DFT results

Task: estimate the MS-PBEl result for Ag1 In1 Ni2 Sb1 in P3m1.
Answer: formation energy per atom -0.1 eV atom⁻¹

Task: estimate the RPA@r²SCAN result for Au1 Hf1 Zr2 in P4/mmm.
Answer: formation energy per atom -0.3 eV atom⁻¹

Task: estimate the PET-OMat-S (machine-learned potential) result for Ag4 Te4 Ti1 in I-42m.
Answer: formation energy per atom -0.3 eV atom⁻¹

Q: What does r²SCAN give for CsKCd2Cl4Br2 in I4/mmm?
A: The formation energy per atom is -1.7 eV atom⁻¹.

Q: What does DFT-LDA give for Ba2 Ca1 Te3 in P-3m1?
A: The formation energy per atom is -1.7 eV atom⁻¹.

Q: What does PBEsol+D3(BJ) give for Bi2GeS in I-42d (remark: doubtful: it includes the strain energy of another functional's geometry)?
A: The formation energy per atom is 0.3 eV atom⁻¹.

Q: What does DFT-LDA give for In4 S7 Sn1 in P-3m1?
A: The formation energy per atom is -0.6 eV atom⁻¹.

Task: estimate the AM05 result for Ag2 Al3 Li1 O6 in C2/m (remark: doubtful: it includes the strain energy of another functional's geometry).
Answer: formation energy per atom -2.2 eV atom⁻¹